Simulation summary

Q: What does r2SCAN+rVV10 give for orthorhombic AgLaAs2 in No. 44?
A: The formation energy per atom is -0.96 eV/atom.

Q: What does r2SCAN+rVV10 give for monoclinic TcLi2Br6 in No. 12?
A: The formation energy per atom is -1.06 eV/atom.

Task: estimate the r2SCAN+rVV10 result for monoclinic Th2C15 in No. 12 (no spin).
Answer: formation energy per atom -0.02 eV/atom

Task: estimate the DFT (r2SCAN) result for Gd4PdTe4 in R3m.
Answer: formation energy per atom -1.39 eV/atom